Task: estimate the rev-vdW-DF2 result for N$_{2}$O adsorbed on a Rh(111) slab already carrying 2.5 Me-amd per nm² (1.57 nm² cell, Me-amd: N,N'-dimethylacetamidinate) (remark: this method missed its lab check on clean surfaces; the clean surface's cell may differ in width).
Answer: change in adsorption energy from the clean surface (positive if weaker) -0.29 eV

Task: estimate the r2SCAN+rVV10//rev-vdW-DF2 result for atomic O adsorbed on Ru(0001) precovered with 1.9 Me-amd per nm² (1.59 nm² cell, Me-amd: N,N'-dimethylacetamidinate) (remark: the same calculation in rev-vdW-DF2 missed its lab check on clean surfaces; the clean surface's cell may differ in width).
Answer: change in adsorption energy from the clean surface (positive if weaker) 0.02 eV